Simulation summary

Q: What does r²SCAN give for an O atom (bonded to 1 In, 1 Ga and 2 Zn; 3.29 Å from the defect) at an O vacancy holding two H (charge +2; as one H on metal and a hydroxyl; the missing O was bonded to 2 Ga and 1 Zn; nearest metals Ga at 1.8 Å, Ga at 1.9 Å, Zn at 2.5 Å, Zn at 3.9 Å and Ga at 3.9 Å) in amorphous form of InGaZnO₄ (remark: such values missed their lab check; a learned potential made the glass)?
A: The oxygen-17 quadrupolar coupling C_Q is 3.76 MHz and the quadrupolar asymmetry is 0.46.